1. oxygen vacancy near the a-SiO2/a-InGaZnO4 interface, 6.4 Å into the amorphous InGaZnO4 from interface 1, total charge +1, reaction: H in the O vacancy → the vacancy + H on a nearby anion: HISS + transition-state theory with a kT/h prefactor (remark: one path at one site in one model; not checked against measurements) log10 of the ZPE-corrected forward rate constant in s⁻¹ at 125 °C -3.1, log10 of the ZPE-corrected forward rate constant in s⁻¹ at 400 °C 3.7, log10(k_reverse [s⁻¹]) at 125 °C, incl. ZPE 1.2, log10(k_reverse [s⁻¹]) at 400 °C, incl. ZPE 6.2
2. Si_2O≡Si dangling bond near the interface in Si(001)/SiO2/HfO2, 0.6 Å into the Si from interface 1, the upper (001) face of Si against SiO2, total charge +1, reaction: Si-H + H in a bond of the channel → bare Si + H2: HISS + transition-state theory with a kT/h prefactor (remark: one path at one site in one model; the reactants have a lower arrangement; the same calculation in HSE06 missed its lab check) log10 of the ZPE-corrected forward rate constant in s⁻¹ at 125 °C 0.8, log10 of the ZPE-corrected forward rate constant in s⁻¹ at 400 °C 6.0
3. carbon dangling bond (C on a top-layer Si site, with three C neighbors) near the interface between SiO2 and the polar faces of 4H-SiC (model 4), 0.9 Å into the 4H-SiC from interface 1, the Si face, (0001), of 4H-SiC against SiO2, total charge +1, reaction: C-H + H in a bond of the channel → bare C + H2: r2SCAN + transition-state theory with a kT/h prefactor (remark: one path at one site in one model; the bonds that change differ from those named; the reactants have a lower arrangement; the same calculation in HSE06 missed its lab check) log10 of the ZPE-corrected forward rate constant in s⁻¹ at 125 °C -8.9, log10 of the ZPE-corrected forward rate constant in s⁻¹ at 400 °C 0.3
4. N3≡Al• dangling bond near the Si3N4/polar Al0.25Ga0.75N interfaces, 0.7 Å into the Al0.25Ga0.75N from interface 1, the metal face, (0001), of Al0.25Ga0.75N against Si3N4, total charge 0, reaction: Al• + H2 → Al-H + H: HSE06 + transition-state theory with a kT/h prefactor (remark: one path at one site in one model; the H2 is bound to the site; the released atom ends up bonded, not free; not checked against measurements) log10 of the ZPE-corrected forward rate constant in s⁻¹ at 125 °C 6.5, log10 of the ZPE-corrected forward rate constant in s⁻¹ at 400 °C 9.3, log10(k_reverse [s⁻¹]) at 125 °C, incl. ZPE -1.5, log10(k_reverse [s⁻¹]) at 400 °C, incl. ZPE 4.6
5. unsaturated bond on a Ga atom bonded to three N atoms, close to the interface of Al2O3 on Al0.25Ga0.75N(0001), 0.9 Å into the Al0.25Ga0.75N from interface 1, the Ga face, (0001), of Al0.25Ga0.75N against Al2O3, total charge 0, reaction: Ga-H + HF → Ga-F + H2: HISS + transition-state theory with a kT/h prefactor (remark: one path at one site in one model; an end point may not be fully relaxed; not checked against measurements) log10 of the ZPE-corrected forward rate constant in s⁻¹ at 125 °C 9.4, log10 of the ZPE-corrected forward rate constant in s⁻¹ at 400 °C 11.1
6. non-defect O atom near the interface of a-In3GaZn2O8 with an a-HfO2 overlayer, 5.5 Å into the amorphous HfO2 from interface 1, total charge +1, reaction: O-H → H on another O, sought towards the channel's middle: HISS + transition-state theory with a kT/h prefactor (remark: one path at one site in one model; not checked against measurements) log10 of the ZPE-corrected forward rate constant in s⁻¹ at 125 °C 9.9, log10 of the ZPE-corrected forward rate constant in s⁻¹ at 400 °C 11.3
7. V_N defect in the interface region of Al2O3 on GaN(0001), 1.5 Å into the GaN from interface 1, the Ga face, (0001), of GaN against Al2O3, total charge +2, reaction: H in the N vacancy → the vacancy + H on a nearby anion: r2SCAN + transition-state theory with a kT/h prefactor (remark: one path at one site in one model; not checked against measurements) log10 of the ZPE-corrected forward rate constant in s⁻¹ at 125 °C -2.0, log10 of the ZPE-corrected forward rate constant in s⁻¹ at 400 °C 4.3, log10(k_reverse [s⁻¹]) at 125 °C, incl. ZPE 1.9, log10(k_reverse [s⁻¹]) at 400 °C, incl. ZPE 6.6
8. near-interface V_O at Si(001)/SiO2, interface model 2, 0.3 Å into the amorphous SiO2 from interface 1, total charge +1, reaction: among the atoms of Si-H-Si, a step that breaks Si-H and forms Si-Si and O-H: r2SCAN + transition-state theory with a kT/h prefactor (remark: one path at one site in one model; a more direct path may be much lower; not checked against measurements) log10 of the ZPE-corrected forward rate constant in s⁻¹ at 125 °C -16.9, log10 of the ZPE-corrected forward rate constant in s⁻¹ at 400 °C -4.5, log10(k_reverse [s⁻¹]) at 125 °C, incl. ZPE -4.0, log10(k_reverse [s⁻¹]) at 400 °C, incl. ZPE 3.1
9. near-interfacial oxygen vacancy in the Al2O3/Si(001) system, 1.4 Å into the amorphous Al2O3 from interface 1, the upper (001) face of Si against Al2O3, total charge +1, reaction: H in the O vacancy → the vacancy + H on a nearby anion: r2SCAN + transition-state theory with a kT/h prefactor (remark: one path at one site in one model; not checked against measurements) log10 of the ZPE-corrected forward rate constant in s⁻¹ at 125 °C -19.4, log10 of the ZPE-corrected forward rate constant in s⁻¹ at 400 °C -6.0
10. regular In-O bond near the interface of amorphous Al2O3 on bixbyite In2O3(001), 0.3 Å into the amorphous Al2O3 from interface 1, total charge 0, reaction: In-O + H2 → In-H + H-O: r2SCAN + transition-state theory with a kT/h prefactor (remark: one path at one site in one model; the bonds that change differ from those named; not checked against measurements) log10 of the ZPE-corrected forward rate constant in s⁻¹ at 125 °C 10.7, log10 of the ZPE-corrected forward rate constant in s⁻¹ at 400 °C 11.8
11. a Si dangling bond (backed by two N and one O) near the interface of Si2N2O on Si(001), 3.4 Å into the amorphous Si2N2O from interface 2, total charge 0, reaction: Si-H + NH3 → Si-NH2 + H2: HISS + transition-state theory with a kT/h prefactor (remark: one path at one site in one model; the bonds that change differ from those named; not checked against measurements) log10 of the ZPE-corrected forward rate constant in s⁻¹ at 125 °C -18.4, log10 of the ZPE-corrected forward rate constant in s⁻¹ at 400 °C -5.4, log10(k_reverse [s⁻¹]) at 125 °C, incl. ZPE -1.5, log10(k_reverse [s⁻¹]) at 400 °C, incl. ZPE 4.6
12. Si dangling orbital (•Si≡Ge2Si) in the near-interface region of HfO2/SiO2 on (001)-oriented Si0.75Ge0.25 strained to the Si lattice, 0.6 Å into the Si0.75Ge0.25 from interface 4, the lower (001) face of Si0.75Ge0.25 against SiO2, total charge -1, reaction: Si-H + H in a bond of the channel → bare Si + H2: HISS + transition-state theory with a kT/h prefactor (remark: one path at one site in one model; the bonds that change differ from those named; the same calculation in HSE06 missed its lab check) log10 of the ZPE-corrected forward rate constant in s⁻¹ at 125 °C -2.4, log10 of the ZPE-corrected forward rate constant in s⁻¹ at 400 °C 4.1, log10(k_reverse [s⁻¹]) at 125 °C, incl. ZPE 7.3, log10(k_reverse [s⁻¹]) at 400 °C, incl. ZPE 9.8
13. a Ga dangling bond (backed by three N) near the interface of SiO2 on the polar faces of GaN, 0.7 Å into the GaN from interface 1, the Ga face, (0001), of GaN against SiO2, total charge 0, reaction: Ga-H + HF → Ga-F + H2: HISS + transition-state theory with a kT/h prefactor (remark: one path at one site in one model; the H2 is bound to the site; an end point may not be fully relaxed; more than one step, with one saddle converged; not checked against measurements) log10 of the ZPE-corrected forward rate constant in s⁻¹ at 125 °C 9.4, log10 of the ZPE-corrected forward rate constant in s⁻¹ at 400 °C 11.1
14. O3≡Si• dangling bond near the SiO2/Si0.75Ge0.25(001) interface, with the Si0.75Ge0.25 pseudomorphically strained to Si, 3.6 Å into the amorphous SiO2 from interface 2, total charge 0, reaction: Si-H + HCl → Si-Cl + H2: r2SCAN+rVV10 + transition-state theory with a kT/h prefactor (remark: one path at one site in one model; not checked against measurements) log10 of the ZPE-corrected forward rate constant in s⁻¹ at 125 °C -5.9, log10 of the ZPE-corrected forward rate constant in s⁻¹ at 400 °C 2.0, log10(k_reverse [s⁻¹]) at 125 °C, incl. ZPE -13.3, log10(k_reverse [s⁻¹]) at 400 °C, incl. ZPE -2.3
15. host Hf-O bond close to the interface of an amorphous HfO2 film on amorphous SiO2, 2.1 Å into the amorphous HfO2 from interface 1, total charge 0, reaction: Hf-O + HF → Hf-F + H-O: r2SCAN+rVV10 + transition-state theory with a kT/h prefactor (remark: one path at one site in one model; not checked against measurements) log10 of the ZPE-corrected forward rate constant in s⁻¹ at 125 °C -1.5, log10 of the ZPE-corrected forward rate constant in s⁻¹ at 400 °C 4.6
16. an O vacancy near the interface of amorphous Al2O3 on amorphous InGa3Zn2O8, 0.7 Å into the amorphous Al2O3 from interface 1, total charge 0, reaction: the O vacancy + H2 → 2 H on its cations: HSE06 + transition-state theory with a kT/h prefactor (remark: one path at one site in one model; the reactants have a lower arrangement; not checked against measurements) log10 of the ZPE-corrected forward rate constant in s⁻¹ at 125 °C 8.5, log10 of the ZPE-corrected forward rate constant in s⁻¹ at 400 °C 10.5
17. N dangling bond (backed by two Si and one Ga) near the interface of Si3N4 on the polar faces of GaN, 1.1 Å into the amorphous Si3N4 from interface 1, the Ga face, (0001), of GaN against Si3N4, total charge 0, reaction: N• + H2 → N-H + H: RPBE + transition-state theory with a kT/h prefactor (remark: one path at one site in one model; the released atom ends up bonded, not free; not checked against measurements) log10 of the ZPE-corrected forward rate constant in s⁻¹ at 125 °C 10.4, log10 of the ZPE-corrected forward rate constant in s⁻¹ at 400 °C 11.7
18. an O vacancy near the interface of amorphous HfO2 on amorphous InGa3Zn2O8, 6.3 Å into the amorphous InGa3Zn2O8 from interface 1, total charge +2, reaction: H in the O vacancy + H on a nearby anion → the vacancy + H2: HISS + transition-state theory with a kT/h prefactor (remark: one path at one site in one model; the H2 is bound to the site; a doubtful saddle; an unconfirmed saddle; not checked against measurements) log10 of the ZPE-corrected forward rate constant in s⁻¹ at 125 °C -2.5, log10 of the ZPE-corrected forward rate constant in s⁻¹ at 400 °C 4.1
19. two-Si-backed N dangling-bond trap near the Si3N4-on-Si(001) interface, 1.6 Å into the amorphous Si3N4 from interface 1, total charge 0, reaction: N-H + H′2 → N-H′ + HH′: RPBE + transition-state theory with a kT/h prefactor (remark: one path at one site in one model; more than one step, with one saddle converged; not checked against measurements) log10 of the ZPE-corrected forward rate constant in s⁻¹ at 125 °C -12.9, log10 of the ZPE-corrected forward rate constant in s⁻¹ at 400 °C -2.1, log10(k_reverse [s⁻¹]) at 125 °C, incl. ZPE -12.9, log10(k_reverse [s⁻¹]) at 400 °C, incl. ZPE -2.1
20. a Si dangling bond (backed by one Ge, one O and one Si) near the interface of HfO2/SiO2 on Si0.5Ge0.5(001) strained to Si, 0.4 Å into the Si0.5Ge0.5 from interface 4, the lower (001) face of Si0.5Ge0.5 against SiO2, total charge 0, reaction: Si-H → bare Si + H in a nearby bond: HISS + transition-state theory with a kT/h prefactor (remark: one path at one site in one model; the bonds that change differ from those named; the same calculation in HSE06 missed its lab check) log10 of the ZPE-corrected forward rate constant in s⁻¹ at 125 °C -25.8, log10 of the ZPE-corrected forward rate constant in s⁻¹ at 400 °C -9.8, log10(k_reverse [s⁻¹]) at 125 °C, incl. ZPE -0.1, log10(k_reverse [s⁻¹]) at 400 °C, incl. ZPE 5.4
21. oxygen vacancy near the a-ZrO2/a-SiO2 interface, 5.4 Å into the amorphous SiO2 from interface 1, total charge 0, reaction: Si-Si + H2 → Si-H + H-Si: HSE06 + transition-state theory with a kT/h prefactor (remark: one path at one site in one model; may include a change elsewhere in the stack; not checked against measurements) log10 of the ZPE-corrected forward rate constant in s⁻¹ at 125 °C -17.5, log10 of the ZPE-corrected forward rate constant in s⁻¹ at 400 °C -4.9, log10(k_reverse [s⁻¹]) at 125 °C, incl. ZPE -15.9, log10(k_reverse [s⁻¹]) at 400 °C, incl. ZPE -3.9
22. an As dangling bond (backed by two Ga and one As) near the interface of Al2O3 on As-terminated GaAs(001), 1.2 Å into the GaAs from interface 1, the upper As-terminated (001) face of GaAs against Al2O3, total charge 0, reaction: As• + H2 → As-H + H: RPBE + transition-state theory with a kT/h prefactor (remark: one path at one site in one model; a route with other bond changes is lower; the released atom ends up bonded, not free; not checked against measurements) log10 of the ZPE-corrected forward rate constant in s⁻¹ at 125 °C 2.3, log10 of the ZPE-corrected forward rate constant in s⁻¹ at 400 °C 6.9, log10(k_reverse [s⁻¹]) at 125 °C, incl. ZPE 8.2, log10(k_reverse [s⁻¹]) at 400 °C, incl. ZPE 10.4
23. three-Ga-backed As dangling-bond trap near the HfO2-on-GaAs(110) interface, 1.2 Å into the GaAs from interface 2, the lower (110) face of GaAs against HfO2, total charge 0, reaction: As• + H2 → As-H + H: r2SCAN + transition-state theory with a kT/h prefactor (remark: one path at one site in one model; the released atom ends up bonded, not free; not checked against measurements) log10 of the ZPE-corrected forward rate constant in s⁻¹ at 125 °C 4.7, log10 of the ZPE-corrected forward rate constant in s⁻¹ at 400 °C 8.3, log10(k_reverse [s⁻¹]) at 125 °C, incl. ZPE 4.5, log10(k_reverse [s⁻¹]) at 400 °C, incl. ZPE 8.1
24. Ga dangling bond backed by two As atoms and one O atom near the Al2O3 interface with the cation-terminated (001) face of In0.5Ga0.5As, 0.5 Å into the In0.5Ga0.5As from interface 2, the lower cation-terminated (001) face of In0.5Ga0.5As against Al2O3, total charge 0, reaction: Ga-H + H′2 → Ga-H′ + HH′: r2SCAN + transition-state theory with a kT/h prefactor (remark: one path at one site in one model; the reactants have a lower arrangement; not checked against measurements) log10 of the ZPE-corrected forward rate constant in s⁻¹ at 125 °C 10.0, log10 of the ZPE-corrected forward rate constant in s⁻¹ at 400 °C 11.4